DFT results

Calculations on In₂GaP₂As in No. 71 (pressure: 5 GPa) with DFT-HSE06 yield a density of states within about 0.2 eV of the Fermi level of 0.414 states/eV per atom.
With DFT-PBEsol, we obtain for TiRuNi₂Si₅ in No. 156 a volume of 14 Å³ per atom.
Calculations on W₂MoSe₄Te₂ in No. 156 (-0.75% (0001) biaxial strain) with HSE06+D3 yield a volume of 22 Å³ per atom.
Calculations on CsRbV2N4 in F-43m with HSE12 yield a theoretical band gap of 1.5 eV.
Calculations on Rb₃NbO₄ in No. 121 with BEEF-vdW yield an energy of formation of -2.3 eV per atom.
With TPSS, we obtain for γ-titanium aluminide (+1% [001] uniaxial strain, lateral dimensions fixed) a density of states within about 0.2 eV of the Fermi level of 0.893 states/eV per atom and a mean Fermi velocity of 3.732 10⁵ m/s.
With EAM (force field), we obtain for CoAu6Al in P4/mmm (remark: not the ground state) an elastic constant C44 of 46.21 GPa, a highest zone-centre vibration of the computed cell of 220.2 cm⁻¹, a Poisson's ratio (Hill average) of 0.400, a longitudinal speed of sound in a polycrystal of 3.492 km/s, a transverse speed of sound in a polycrystal of 1.425 km/s and an elastic Debye temperature of 189.7 K.
With vdW-DF2, we obtain for Mg₂Ta₂O₇ in No. 227 an elastic constant C44 of 77.10 GPa, a Poisson's ratio (Hill average) of 0.240, a longitudinal speed of sound in a polycrystal of 6.306 km/s, a transverse speed of sound in a polycrystal of 3.690 km/s and an elastic Debye temperature of 520.9 K.
With r²SCAN+D3(BJ)-ATM, we obtain for C₆F₄Cl₂ in No. 14 a static permittivity of 3.
With DFT (LDA), we obtain for Mn₆CN₂ in No. 162 (pressure: 10 GPa) a net moment of 0.3 μB per atom.
Calculations on MnAl₁₂ in No. 204 (pressure: 5 GPa) with PET-OMAD-S (machine-learned potential) yield a volume of 15 Å³ per atom.
Calculations on TiSnPtS6 in Cm with mBEEF yield a theoretical band gap of 1.2 eV.